First-principles data

PBEsol+D3 predicts that NaSbSeS in P2/m, #10 has a conduction-band effective mass of 0.20 m_e.
DFT (PBEsol) predicts that ordered InP<sub>0.5</sub>As<sub>0.5</sub> in Pca2<sub>1</sub>, #29 (remark: without LO-TO splitting) has a highest Γ-point phonon frequency of 320 1/cm.
hybrid DFT (HSE06) gives ErAl3B4O12 in R32 a maximum site-projected spin moment of 2.979 μ_B.
r2SCAN+SOC gives a V<sub>S</sub><sup>0</sup> center (site 5 of 5) in SnPb<sub>2</sub>Mg<sub>2</sub>S<sub>5</sub> in R3m, #160 (relative to the pure elements, supercell of 30 atoms) (remark: doubtful: it includes the strain energy of another functional's geometry) a formation energy of 2.57 eV.
DFT (PBEsol) predicts that Hf3Cu4Ge2 in P-62m has a cell volume per atom of 15.1 A^3/atom.
SevenNet-0+D3(BJ) (machine-learned potential) predicts that a Zn<sub>Ga</sub> center (site 3 of 3) in Ga<sub>5</sub>InP<sub>6</sub> in Pmm2, #25 (1 in every 10 substituted) has a ΔE<sub>sub</sub> of 0.56 eV.
hybrid DFT (HSE06) gives a Zn<sub>i</sub><sup>0</sup> center in Zn<sub>6</sub>Pd<sub>3</sub>La<sub>2</sub> in P31m, #157 (33-site supercell) a density of states within about 0.4 eV of the Fermi energy of 0.392 states/eV per atom.
HSE03 gives the (311) surface of L12 FePd3 in Pm-3m (3.5 Å film) (remark: doubtful: the cells may be in different spin or electronic states, so their differences needn't come from the stated change) a density of states within about 0.2 eV of the Fermi energy of 0.421 states/eV per atom, a spin polarization near the Fermi level of -31.12 % and a maximum site-projected spin moment of 3.725 μ_B.
LAK predicts that a Ge<sub>Sn</sub><sup>0</sup> center in ordered Sn<sub>0.125</sub>Ge<sub>0.75</sub>Si<sub>0.125</sub> in R3, #146 (32-site supercell) has a density of states within about 0.4 eV of the Fermi energy of 0.077 states/eV per atom.
DFT (PBEsol) gives a neutral Rh-on-Zn antisite (site 2 of 2) in Rh4CuZn3 in I4/mmm (32-atom cell) a density of states within about 0.4 eV of the Fermi energy of 1.087 states/eV per atom.
DFT (PBEsol) predicts that In<sub>2</sub>AuLa<sub>3</sub>Mg<sub>3</sub> in P-62m, #189 has a frequency of the lowest Γ-point optical mode (negative values denote imaginary frequencies) of 59.88 1/cm.
DFT (PBEsol) gives an Au<sub>Mg</sub><sup>0</sup> center (next to 2 Au and 10 Mg) in AuMg<sub>7</sub> in Fm-3m, #225 (64-site supercell) (remark: doubtful) a density of states within about 0.4 eV of the Fermi energy of 0.478 states/eV per atom.
hybrid DFT (HSE06) predicts that a (100)-oriented Ga<sub>2</sub>TiZr<sub>2</sub> surface in P4/mbm, #127 (3.5 Å thick film) has a density of states within about 0.2 eV of the Fermi energy of 0.473 states/eV per atom, a spin polarization near the Fermi level of -16.20 % and a maximum site-projected spin moment of 1.673 μ_B.
DFT (r2SCAN) predicts that BeZnSnGeP4 in I-4 has a m<sub>h</sub>* (harmonic average over directions) of 0.230 m_e, a VRH shear modulus G of 54.35 GPa, an aggregate Young's modulus Y (VRH) of 133.6 GPa, an elastic constant C<sub>11</sub> of 131.9 GPa, an elastic constant C<sub>12</sub> of 56.01 GPa and an elastic constant C<sub>13</sub> of 56.63 GPa.
DFT (r2SCAN) gives a (001)-oriented ordered Ta<sub>0.25</sub>Nb<sub>0.75</sub>O<sub>2</sub> surface in Immm, #71 (10.5 Å thick film) a work function of 3.71 eV.
SevenNet-0+D3(BJ) (machine-learned potential) gives a neutral Si vacancy in Lu2Si2O7 in P41212 (44-atom cell, from the pure elements) a formation energy of 12.18 eV.